SrCaSn in No. 62
functional: r2SCAN
crystal density: 3.90 g/cm^3
energy above the convex hull of competing phases: -36 meV atom⁻¹
crystal binding energy relative to isolated atoms: 3.19 eV atom⁻¹

LaRhTe in No. 62
functional: r2SCAN
crystal density: 8.23 g/cm^3
crystal binding energy relative to isolated atoms: 5.16 eV atom⁻¹
density of states at the Fermi energy: 0.033 per eV per atom

V7B10P2 in No. 187
functional: PBE
crystal density: 5.17 g/cm^3
energy above the convex hull of competing phases: 0 meV atom⁻¹
crystal binding energy relative to isolated atoms: 6.43 eV atom⁻¹
density of states at the Fermi energy: 0.43 per eV per atom

CeNiSn in No. 62
functional: r2SCAN
crystal density: 8.13 g/cm^3
energy above the convex hull of competing phases: 27 meV atom⁻¹
crystal binding energy relative to isolated atoms: 4.59 eV atom⁻¹
density of states at the Fermi energy: 1.05 per eV per atom

KLiB2O3F2 in R32
functional: r2SCAN
crystal density: 2.59 g/cm^3
energy above the convex hull of competing phases: 75 meV atom⁻¹
crystal binding energy relative to isolated atoms: 5.54 eV atom⁻¹

CsMnFeS3 in No. 20
functional: r²SCAN+rVV10
crystal density: 3.92 g/cm^3
energy above the convex hull of competing phases: 54 meV atom⁻¹
crystal binding energy relative to isolated atoms: 4.11 eV atom⁻¹

TlScZrS6 in C2/m
functional: r²SCAN+rVV10
crystal density: 4.49 g/cm^3
crystal binding energy relative to isolated atoms: 4.77 eV atom⁻¹

CsHSe in No. 160
functional: r²SCAN+rVV10
crystal density: 3.68 g/cm^3
energy above the convex hull of competing phases: 39 meV atom⁻¹
crystal binding energy relative to isolated atoms: 2.79 eV atom⁻¹

CrB-type zirconium cobalt
functional: r2SCAN
crystal density: 7.60 g/cm^3
energy above the convex hull of competing phases: 106 meV atom⁻¹
crystal binding energy relative to isolated atoms: 5.42 eV atom⁻¹
density of states at the Fermi energy: 0.68 per eV per atom
measured: ZrCo (Pm-3m): density = 7.7 g/cm³

Gd2CoGa8 in No. 123
functional: r2SCAN
crystal density: 7.83 g/cm^3
energy above the convex hull of competing phases: 20 meV atom⁻¹
crystal binding energy relative to isolated atoms: 3.69 eV atom⁻¹
density of states at the Fermi energy: 0.32 per eV per atom

KMgBi in P4/nmm
functional: PBE
crystal density: 4.37 g/cm^3
energy above the convex hull of competing phases: -198 meV atom⁻¹
crystal binding energy relative to isolated atoms: 2.13 eV atom⁻¹

Li9Cr2N7 in P1
functional: r2SCAN
crystal density: 2.46 g/cm^3
energy above the convex hull of competing phases: 56 meV atom⁻¹
crystal binding energy relative to isolated atoms: 3.75 eV atom⁻¹

K2Cu2Cd(CN)6 in No. 12
functional: PBEsol
crystal density: 2.51 g/cm^3

LiGeBO4 in No. 82
functional: r2SCAN
crystal density: 3.67 g/cm^3
energy above the convex hull of competing phases: -16 meV atom⁻¹
crystal binding energy relative to isolated atoms: 5.55 eV atom⁻¹

NbSe2 (niobium diselenide) in No. 164
functional: r²SCAN+D4
crystal density: 6.14 g/cm^3
energy above the convex hull of competing phases: 52 meV atom⁻¹
density of states at the Fermi energy: 0.59 per eV per atom
measured: NbSe2 (hexagonal, P63/mmc): density = 6.3 g/cm³ (298 K)

Ag2InAlSe4 in No. 17
functional: r²SCAN+rVV10
crystal density: 5.40 g/cm^3
energy above the convex hull of competing phases: 3 meV atom⁻¹
crystal binding energy relative to isolated atoms: 3.54 eV atom⁻¹